When the Sc_Hf–H_i complex in monoclinic hafnia (M_tot = 1 μ_B at q = -1, M_tot = 0 μ_B at q = -2) is calculated with DFT-HSE06 (remark: one charge is never the lowest (negative U); the pair isn't bound at some charges), the configuration-coordinate difference ΔQ between the q = -1 and q = -2 equilibrium geometries is 4.47 amu^½ Å and the largest atomic displacement between the -1 and -2 charge states is 0.95 Å.